Computed values

Q: What does PET-MAD-S 1.6 (machine-learned potential) give for Sn<sub>4</sub>SiGe<sub>3</sub> (P3m1) (+1.5% biaxial strain in the (0001) plane)?
A: The V/N is 29.2 A^3/atom.

Q: What does r2SCAN+rVV10 give for SnSi<sub>7</sub> (I-42m)?
A: The V/N is 21.6 A^3/atom.

Q: What does PBE+U give for MnMgTe<sub>2</sub> (P-4m2)?
A: The maximum spin magnetic moment on a single atom is 4.594 μB.

Q: What does DFT-PBEsol give for hexagonal NiMg<sub>2</sub> (P6<sub>2</sub>22) (+0.75% biaxial strain in the (10-10) plane)?
A: The unit-cell edge length c is 13.17 Å, the ρ is 3.537 g/cm³, the mean NN distance is 2.621 Å, the minimum first-shell distance around Ni is 2.566 Å, the longest Ni–X distance (X = first-shell neighbor) is 2.675 Å and the out-of-plane strain normal to (10-10) is -0.477 %.
In the lab, unstrained NiMg2 (NiMg2 type, P6222) shows a = 5.19, c = 13.21 Å and a density of 3.46 g/cm³.

Task: estimate the DFT-PBEsol result for Ga<sub>2</sub>In<sub>3</sub>P<sub>3</sub>As<sub>2</sub> (Imm2).
Answer: V/N 24.2 A^3/atom

Q: What does rVV10 give for PbCoH<sub>3</sub> (Cmcm) (+2.4% biaxial strain in the (010) plane, other dimensions held)?
A: The calculated electronic band gap is 0.00 eV.

Task: estimate the GFN1-xTB (tight binding) result for Ti<sub>3</sub>ScC<sub>4</sub> (Cmmm).
Answer: V/N 10.0 A^3/atom

Q: What does DFT-PBE give for Al<sub>4</sub>GaAs<sub>5</sub> (R3m) (+2.4% biaxial strain in the (0001) plane)?
A: The out-of-plane strain normal to (0001) is -1.086 %.

Task: estimate the DFT-PBE result for Cu3TaTe4 (P-43m).
Answer: electron effective mass m* 1.00 m_0

Q: What does GFN1-xTB (tight binding) give for Co<sub>6</sub>ZrSi<sub>6</sub> (P6/mmm)?
A: The bulk modulus K is 175 GPa.

Q: What does DFT-PBE give for Sn<sub>2</sub>Pb<sub>3</sub>Se<sub>2</sub>Te<sub>3</sub> (I4mm) (at 2 GPa)?
A: The lattice parameter along the a axis is 4.445 Å, the unit-cell edge length c is 31.42 Å, the ρ is 7.487 g/cm³ and the mean NN distance is 3.062 Å.

Task: estimate the DFT-PBE result for ZnNiLa<sub>2</sub>S<sub>6</sub> (R-3) (at 4 GPa).
Answer: relative volume variation -4.559 %

Task: estimate the DFT-PBE result for AlGaAsSb (R3m) (-1% biaxial strain in the (0001) plane).
Answer: lowest optical phonon frequency at Γ (imaginary shown as negative) 51.20 1/cm

Task: estimate the DFT-PBEsol result for HfZrN2 (P4/mmm).
Answer: second-order elastic constant C<sub>13</sub> 114.8 GPa, second-order elastic constant C<sub>33</sub> 621.0 GPa, second-order elastic constant C<sub>44</sub> 122.6 GPa, ν<sub>VRH</sub> 0.253, longitudinal sound speed in the polycrystalline material 6.852 km s⁻¹ and polycrystalline transverse sound velocity 3.939 km s⁻¹

Q: What does DFT-PBEsol give for Fe3Ge2 (P-6m2)?
A: The second-order elastic constant C<sub>13</sub> is 72.20 GPa, the second-order elastic constant C<sub>33</sub> is 348.4 GPa, the second-order elastic constant C<sub>44</sub> is 66.58 GPa, the maximum spin magnetic moment on a single atom is 2.021 μB, the ν<sub>VRH</sub> is 0.298 and the longitudinal sound speed in the polycrystalline material is 5.800 km s⁻¹.

Q: What does Stillinger-Weber (force field) give for Zn6S5Se (P3m1) (+1.5% biaxial strain in the (0001) plane, other dimensions held)?
A: The total energy per atom referenced to zero strain is 4.928 meV per atom and the half-trace of the in-plane stress tensor (compression negative) is 2.554 GPa.